Q: What does r2SCAN ΔSCF give for a pair made of a silicon dopant on an aluminum site and a beryllium dopant on an aluminum site in zinc-blende AlAs [F4̄3m] (charge 0, atom: Be with 4 As at 2.29 to 2.35 Å, part of the defect) (remark: such values missed their lab check, which had only other elements; one k-point can split like atoms by about 0.3 eV; functionals differ on Be's initial-state shifts)?
A: The Be 1s initial-state CLS vs. Be_Al (q = -1) is 0.36 eV.